First-principles data

## ordered Si0.5Ge0.5 (P63/mmc, no. 194)
RPBE results
enthalpy of formation: 0.39 eV per atom

## spinel cadmium chromium selenide (Fd-3m, no. 227)
GGA-PBEsol results
remark: doubtful: it includes the strain energy of another functional's geometry
enthalpy of formation: -0.48 eV per atom

## BaPdO2 (barium palladium oxide) (P4/mmm, no. 123)
SevenNet-l3i5 (machine-learned potential) results
enthalpy of formation: -1.53 eV per atom

## PbGeBi2 (P3m1, no. 156)
DFT-LDA results
remark: doubtful: it includes the strain energy of another functional's geometry
enthalpy of formation: 0.25 eV per atom